DFT results

[HSE03] spinel Na2MoO4, Ta at the Mo position, substituted fraction x = 1/4: calculated max. energy gap near EF = 4.679 eV, calculated electronic gap between occupied and empty levels = 0.308 eV, total spin magnetic moment of the cell = 1 μB, highest spin moment of any atom = 0.233 μB [experiment: undoped Na2MoO4 (Fd-3m): optical gap = 4.57 eV (absorption edge from [F(R)hv]^2 plot, UV-Vis diffuse reflectance)]
[GGA-PBE] ordered Ta0.5Nb0.5N (space group P321) (remark: doubtful: it includes the strain energy of another functional's geometry): mixing energy relative to TaN and NbN in the P-62m structure = -2.524 meV/atom
[LDA] CdSn5O6 (space group Pmm2): DOS near EF (about ±0.4 eV) = 0.130 states/eV per atom
[r²SCAN] SnPb2Si3Ge6 (space group P31m): unit-cell parameter a = 7.191 Å, lattice parameter c = 6.906 Å, density = 5.655 g/cm^3, average nearest-neighbor distance = 2.516 Å, minimum atomic pair distance r_min = 2.471 Å
[LDA] GeSi3C3Sn (space group P3m1), (11-20) surface, 5.0 Å film: E_surf = 1.36 J/m²
[LDA] TaGeC2(10-10) slab (space group P63mc), 14.1 Å thin film: E_surf = 1.89 J/m²
[GGA-PBE] ordered Hf0.5Zr0.5Se2, two-dimensional (2D) nanosheet: conduction band minimum below the vacuum level = 5.07 eV
[r²SCAN] WMoO6 (space group P4mm), Ta substituting for W, 1 in 4 (remark: doubtful): total spin magnetic moment of the cell = 0.190 μB, highest spin moment of any atom = 0.016 μB
[MACE-MPA-0 (machine-learned potential)] SrSbP (space group P4/nmm): cell volume per atom = 29.5 Å3/atom
[GGA-PBEsol] Al3Zn (space group Pm-3m): DOS near EF (about ±0.2 eV) = 0.367 states/eV per atom, mean Fermi velocity ⟨vF⟩ = 14.62 10⁵ m/s
[PBE+D2] Ga5Al3N3Sb5 (space group P3m1): DOS near EF (about ±0.4 eV) = 0.213 states/eV per atom
[PET-MAD-S 1.6 (machine-learned potential)] GaAlS3 (space group R-3): ΔHf = -0.94 eV atom⁻¹